DFT-PBEsol predicts that the Ga$_{\mathrm{Sn}}$ defect (12-fold site) in Ag$_3$Cd$_3$Sn$_2$ (Pmm2) (12.5% Ga doping) has an a-axis length of 4.687 Å, a cell parameter along the b axis of 6.013 Å, a length of lattice vector c of 5.751 Å, an avg. dopant–NN distance (12 neighbors) of 3.003 Å and a volumetric strain based on volume per atom of -1.948 %.

DFT-PBEsol predicts that Ge substituting for N (next to 3 Ga and 1 In) in InGa3Al2N6 (P3m1) (1 in 18) has an a-axis length of 3.236 Å, a length of lattice vector c of 16.14 Å, an avg. dopant–NN distance (4 neighbors) of 2.353 Å and a volumetric strain based on volume per atom of 4.148 %.

DFT-PBE gives Ga substituting for Co in Fe2Co2PtNi3 (P4mm) (1 in 8) an a-axis length of 3.636 Å, a length of lattice vector c of 7.202 Å, an avg. dopant–NN distance (12 neighbors) of 2.596 Å and a volumetric strain based on volume per atom of 0.813 %.

DFT (r2SCAN) gives the Sb$_{\mathrm{As}}$ defect in Sr$_4$As$_2$O (I4/mmm) (on 1 of 10 sublattice sites) an a-axis length of 4.865 Å, a length of lattice vector c of 16.52 Å, an avg. dopant–NN distance (9 neighbors) of 3.450 Å and a volumetric strain based on volume per atom of 1.324 %.